Calculations on C_O near the a-HfO2/a-In2O3 interface (within non-crystalline In2O3, 6.4 Å from interface no. 1) with r2SCAN (remark: one site in one model; one charge is only metastable; includes a wider rearrangement of the stack; an unsure charge correction; its depth differs with its charge; the same calculation in HSE06 missed its lab check) yield a Fermi level above the amorphous In2O3 VBM at which charge states +6 and +5 have equal formation energy of 4.65 eV and a Fermi level above the amorphous In2O3 VBM at which charge states +6 and +4 have equal formation energy of 2.65 eV.